NdMn2Fe2Zn2 in #31 | DFT (PBE) | formation enthalpy 0.1 eV/atom
ZrSiC2 in #156 | AM05 (remark: doubtful: it includes the strain energy of another functional's geometry) | formation enthalpy 0.0 eV/atom
Ta2NbCN2 in #8, ordered Cm structure with 56% unlike-atom pairs | DFT (r2SCAN) (remark: doubtful: it includes the strain energy of another functional's geometry) | formation enthalpy -1.0 eV/atom
ReSSe in #186 | PBE+D3(BJ) | formation enthalpy -0.3 eV/atom
KLuHf2Se6 in Amm2 | DFT (r2SCAN) (remark: doubtful: it includes the strain energy of another functional's geometry) | formation enthalpy -1.4 eV/atom
KNaTiF6 in #216 | PET-MAD-S 1.6 (machine-learned potential) | formation enthalpy -3.5 eV/atom
TaSiC2 in P63mc | DFT (PBEsol) | formation enthalpy 0.1 eV/atom
Ga8SnGeO16 in P-1 | DFT (PBEsol) | formation enthalpy -1.9 eV/atom
MgCdZrGeO6 in #146 | DFT (PBEsol) | formation enthalpy -2.4 eV/atom
cubic gallium arsenide | PET-MAD-S 1.6 (machine-learned potential) | formation enthalpy -0.4 eV/atom; vs measured: formation enthalpy = -71 kJ/mol (298 K)
InLiO in P4/mmm | DFT (PBE) | formation enthalpy -1.1 eV/atom
Nb3AlC2 in P63/mmc | PET-MAD-S 1.6 (machine-learned potential) | formation enthalpy -0.7 eV/atom